First-principles data

## tetragonal MgAl2Se4 [No. 121]
rev-vdW-DF2 results
volume: 25.1 Å3/atom

## orthorhombic SnSi2O6 [No. 46]
MACE-MPA-0 (machine-learned potential) results
volume: 16.0 Å3/atom

## rhombohedral RbRhSe2 [No. 166]
MACE-MPA-0 (machine-learned potential) results
remark: without LO-TO splitting
highest phonon wavenumber at q = 0 (without LO–TO splitting): 203 1/cm

## monoclinic ordered In0.5Ga0.5S0.25Se0.75 [No. 6], biaxially strained by -3% in the (001) plane, cell otherwise fixed
HSE06+D3(BJ) results
calculated bandgap energy: 1.76 eV